AuBa$_2$Cu, (11$\bar{2}$0) thin film, ca. 9 Å thick, outermost gold exchanged for lithium | vdW-DF-cx | work function: 1.55 eV
C$_6$MoTa$_4$V in C2/m, (110) slab, 8.8-Å-thick slab | hybrid DFT (HSE06) | work function: 3.70 eV
Ag$_2$BaGaGe in P4/nmm, (100) slab, 4.5-Å-thick slab | DFT (PBEsol) | work function: 3.09 eV
Au$_3$Pd$_7$ in C2/m, (110) slab, 7.6-Å-thick slab | v2-sregTM | work function: 5.13 eV
Cr$_3$Si$_4$ in I4/mmm, (110) slab, 8.5-Å-thick slab | mBEEF | work function: 4.47 eV
Cr$_6$Ge$_6$Zr in P6/mmm, (10$\bar{1}$1) slab, 3.8-Å-thick slab | DFT-LDA | work function: 4.52 eV
AlCo$_3$Ga$_2$ in P4/mmm, (110) slab, 6.0-Å-thick slab | DFT (PBEsol) | work function: 4.93 eV
Ba$_2$Cd in I4/mmm, (110) slab, 17.8-Å-thick slab | r²SCAN+SOC | work function: 2.48 eV
Ir$_3$U in Pm$\bar{3}$m, (111) slab, 6.9-Å-thick slab | MVS | work function: 4.19 eV
In$_2$NSc$_6$ in Fm$\bar{3}$m, (111) slab, 20.6-Å-thick slab | HISS | work function: 4.02 eV
Mo$_2$NiRu in I4/mmm, (100) slab, 5.7-Å-thick slab | rMS-RPBEl | work function: 4.22 eV
AlBNb$_4$ in P4/mcc, (101) slab, 3.9-Å-thick slab | DFT (PBEsol) | work function: 3.96 eV